How well do first-principles methods describe rock-salt KCl (Fm-3m)?

Static dielectric constant: expt.: 4.75 (sylvite, at 400 MHz); 4.68 (face-centered cubic, at 1 MHz); 4.86 (298 K, at 5 kHz) | calculated: HSEsol 4.99; DFT-PBEsol 5.219; r²SCAN0 4.7; HSE06+D3 4.56; PBE0 5.23; DFT-PBE 5.56; revPBE 6.55; DFT (r2SCAN) 4.732; r²SCAN+rVV10 4.43; DFT (LDA) 4.719; r²SCANh 4.71; RPBE 6.57; hybrid DFT (HSE06) 5.23; AM05 5.822
C11: expt.: 40.69 GPa (cubic, single crystal, 298 K); 40 GPa (NaCl type, single crystal); 38.8 GPa (single crystal); 40.3 GPa (single crystal, 300 K, adiabatic) | calculated: hybrid DFT (HSE06) 39 GPa; DFT (LDA) 59.83 GPa; SCAN 51.6 GPa; PET-OMAD-S (machine-learned potential) 41.25 GPa; DFT (r2SCAN) 45.92 GPa; SevenNet-0 (machine-learned potential) 32.36 GPa; MS2 44.5 GPa; DFT-PBE 36.56 GPa; optB86b-vdW 49.2 GPa; SevenNet-0+D3(BJ) (machine-learned potential) 49.35 GPa; PBEsol+SOC 43.47 GPa; PBE0 38.9 GPa; HSEsol 44.6 GPa; BEEF-vdW 38.9 GPa
Melting point: expt.: 770 °C, or 1043 K (rock-salt); 768 °C, or 1041 K (NaCl type); 1045 K (cubic) | calculated: DFT (r2SCAN) 956 K